| compound | space group | theory | result | experiment |
|---|---|---|---|---|
| MoO$_{5}$P | P4/n, tetragonal | r²SCAN+U+rVV10 and HSE06 | electronic permittivity 3.84; ionic permittivity 4.43; refractive index 1.96; birefringence 0.061; reflectance below the gap 0.105; electronic polarisability 9.22 Å³ per formula unit | - |
| ScBiO$_{4}$ | P2/c, monoclinic | HSE06 | electronic permittivity 4.87; refractive index 2.21; birefringence 0.142; reflectance below the gap 0.142; electronic polarisability 10.2 Å³ per formula unit | - |
| PbGaO$_{4}$B | Pnma, orthorhombic | r2SCAN | electronic permittivity 4.05; ionic permittivity 8.41; refractive index 2.01; birefringence 0.120; reflectance below the gap 0.113; electronic polarisability 10.4 Å³ per formula unit | - |
| NbCuF$_{6}$ | R$\bar{3}$, rhombohedral | HSE06 | electronic permittivity 3.50; refractive index 1.87; birefringence 0.082; reflectance below the gap 0.092; electronic polarisability 11.9 Å³ per formula unit | - |
| SnFeF$_{6}$ | P$\bar{1}$, triclinic | r²SCAN+U and HSE06 | electronic permittivity 2.19; ionic permittivity 3.21; refractive index 1.48; birefringence 0.014; reflectance below the gap 0.037; electronic polarisability 7.45 Å³ per formula unit | - |
| TeSeO | P2$_{1}$/m, monoclinic | HSE06 | electronic permittivity 9.29; refractive index 3.05; birefringence 1.329; reflectance below the gap 0.256; electronic polarisability 10.8 Å³ per formula unit | - |
| Ca$_{2}$MgB$_{2}$O$_{6}$ | C2/m, monoclinic | HSE06 | electronic permittivity 2.94; refractive index 1.72; birefringence 0.081; reflectance below the gap 0.069; electronic polarisability 10.7 Å³ per formula unit | - |
| MgAgAsO$_{4}$ | I$\bar{4}$, tetragonal | HSE06 | electronic permittivity 2.71; refractive index 1.65; birefringence 0.007; reflectance below the gap 0.060; electronic polarisability 9.39 Å³ per formula unit | - |
| ZnMgTe$_{2}$ | P3m1, trigonal | r²SCAN and r²SCAN+rVV10 | electronic permittivity 6.29; ionic permittivity 2.55; refractive index 2.51; birefringence 0.036; reflectance below the gap 0.185; electronic polarisability 18.7 Å³ per formula unit | - |
| NiCoCr4S8 | F-43m | HSE06 | electronic permittivity 8.64; refractive index 2.94; birefringence 0.000; reflectance below the gap 0.242; electronic polarisability 41.4 Å³ per formula unit | - |
| TiCaSi$_{2}$O$_{7}$ | C2, monoclinic | r2SCAN | electronic permittivity 3.63; ionic permittivity 12.8; refractive index 1.91; birefringence 0.047; reflectance below the gap 0.097; electronic polarisability 14.0 Å³ per formula unit | - |
| AgYBaF$_{6}$ | P$\bar{3}$1c, trigonal | HSE06 | electronic permittivity 2.10; refractive index 1.45; birefringence 0.029; reflectance below the gap 0.034; electronic polarisability 11.2 Å³ per formula unit | - |
| Co2MnS4 | Fd-3m | HSE06 | electronic permittivity 9.83; refractive index 3.14; birefringence 0.000; reflectance below the gap 0.267; electronic polarisability 20.0 Å³ per formula unit | - |
| Ga$_{3}$Ag$_{3}$SiSe$_{8}$ | P$\bar{4}$, tetragonal | HSE06 | electronic permittivity 6.57; refractive index 2.56; birefringence 0.037; reflectance below the gap 0.192; electronic polarisability 57.5 Å³ per formula unit | - |
| Tb2CuGe4O12 | P-1 | HSE06 | electronic permittivity 3.23; refractive index 1.80; birefringence 0.071; reflectance below the gap 0.081; electronic polarisability 25.7 Å³ per formula unit | - |
| 27R-SiC | R3m, rhombohedral | HSE06 | electronic permittivity 6.46; refractive index 2.54; birefringence 0.044; reflectance below the gap 0.190; electronic polarisability 3.18 Å³ per formula unit | SiC (moissanite, P63mc): size of the birefringence 0.043 (synthetic); SiC (phase not stated): electronic permittivity 6.52 (300 K), refractive index 2.55 |
| AuLaO$_{3}$ | Pbcm, orthorhombic | r2SCAN | electronic permittivity 5.26; ionic permittivity 8.45; refractive index 2.29; birefringence 0.449; reflectance below the gap 0.154; electronic polarisability 10.6 Å³ per formula unit | - |
| BaVF5 | P212121 | r²SCAN+U and HSE06 | electronic permittivity 2.40; ionic permittivity 6.73; refractive index 1.55; birefringence 0.030; reflectance below the gap 0.046; electronic polarisability 7.62 Å³ per formula unit | - |
| Sr2ScGaS5 | Cmc21 | HSE06 | electronic permittivity 5.14; refractive index 2.27; birefringence 0.092; reflectance below the gap 0.150; electronic polarisability 28.6 Å³ per formula unit | - |
| CdTmCsTe$_{3}$ | Cmcm, orthorhombic | r²SCAN and r²SCAN+rVV10 | electronic permittivity 6.06; ionic permittivity 5.63; refractive index 2.46; birefringence 0.416; reflectance below the gap 0.178; electronic polarisability 32.6 Å³ per formula unit | - |
| Co$_{3}$B$_{2}$O$_{6}$ kotoite | - | HSE06 | electronic permittivity 3.52; refractive index 1.88; birefringence 0.057; reflectance below the gap 0.093; electronic polarisability 11.4 Å³ per formula unit | refractive index 1.84 (at 589 nm, least principal value) |
| Mg$_{2}$Cs$_{3}$Cl$_{7}$ | I4/mmm, tetragonal | HSE06 | electronic permittivity 2.71; refractive index 1.65; birefringence 0.011; reflectance below the gap 0.060; electronic polarisability 29.6 Å³ per formula unit | - |
| Si | P2$_{1}$/m, monoclinic | r2SCAN | electronic permittivity 11.9; ionic permittivity 0.04; refractive index 3.45; birefringence 0.175; reflectance below the gap 0.303; electronic polarisability 3.87 Å³ per formula unit | Si (Fd-3m): electronic permittivity 11.9 (optical frequency), refractive index 3.5 (at 1300 nm) |
| Ba3PdSn2O9 | P-3m1 | r2SCAN | electronic permittivity 6.94; ionic permittivity 13.6; refractive index 2.63; birefringence 0.003; reflectance below the gap 0.202; electronic polarisability 32.7 Å³ per formula unit | - |